Simulation summary

- Mg2In7 (P-31m), (0001) slab, 21.9 Å film: HSE06 (remark: doubtful: the k-mesh, or the interpolation on it, may be too coarse) density of states within about 0.2 eV of the Fermi energy 0.309 states/eV per atom
- LaAu2In (P63/mmc), (11-20) slab, 12.0 Å film: HSE06 density of states within about 0.2 eV of the Fermi energy 0.543 states/eV per atom
- CoSn2 (I4/mcm), (100) surface, 12.6 Å film: HSE06 density of states within about 0.2 eV of the Fermi energy 0.469 states/eV per atom
- Ni2As (Fm-3m): r²SCAN density of states within about 0.2 eV of the Fermi energy 0.854 states/eV per atom, average band velocity magnitude at EF 4.423 10⁵ m/s
- NaLi2CrO4 (I-42m), (100) slab, 7.5 Å film: PBEsol density of states within about 0.2 eV of the Fermi energy 0.440 states/eV per atom, spin polarisation near the Fermi level 99.98 %, highest spin moment of any atom 1.104 μB
- Mg3Sc4Rh (P4/mmm), (110) slab, 6.9 Å film: PBEsol density of states within about 0.2 eV of the Fermi energy 1.233 states/eV per atom
- PtCu6 (R-3m), (10-11) slab, 6.9 Å film: HSE06 density of states within about 0.2 eV of the Fermi energy 0.241 states/eV per atom
- MgRhZn, (001) film, about 14 Å thick (on the ordered crystal's own axes), with In for the outermost Mg: WC density of states within about 0.2 eV of the Fermi energy 0.477 states/eV per atom
- Dy2CuGa (P4/mmm): PBEsol+SOC (remark: not the ground state) density of states within about 0.2 eV of the Fermi energy 4.000 states/eV per atom, highest spin moment of any atom 4.515 μB, largest single-atom μ_orb (magnitude) 3.274 μB
- ordered RhIn0.2Al0.8 (P4/mmm), (101) slab, 8.7 Å film: optB86b-vdW density of states within about 0.2 eV of the Fermi energy 0.411 states/eV per atom
- Fe2CoNi3 (P-3m1), (11-20) slab, 3.7 Å film: r²SCAN density of states within about 0.2 eV of the Fermi energy 0.799 states/eV per atom, spin polarisation near the Fermi level -64.13 %, highest spin moment of any atom 3.180 μB
- AuSn5P4 (I4/mmm): HISS density of states within about 0.2 eV of the Fermi energy 0.337 states/eV per atom
- Zr3O (R-3c), (10-10) slab, 8.1 Å film: PBEsol density of states within about 0.2 eV of the Fermi energy 0.790 states/eV per atom
- ZrCoC (P-62m), (10-10) slab, 10.3 Å film: r2SCAN+rVV10 density of states within about 0.2 eV of the Fermi energy 0.210 states/eV per atom, spin polarisation near the Fermi level 2.72 %, highest spin moment of any atom 1.582 μB
- CrAl, (110) film, about 11 Å thick, with Zn for the outermost Al: LDA (remark: doubtful) density of states within about 0.2 eV of the Fermi energy 0.738 states/eV per atom, spin polarisation near the Fermi level 11.40 %, highest spin moment of any atom 2.883 μB
- In2AlSb3 (Cmc21), (010) surface, 9.1 Å film: r²SCAN (remark: doubtful) density of states within about 0.2 eV of the Fermi energy 0.381 states/eV per atom